Computed values

formula  symmetry  functional  near-Fermi-level density of states (DOS, window half-width ≈ 0.4 eV) [states/eV per atom]
VCr2Mn3  P4/mmm  DFT-LDA  1.405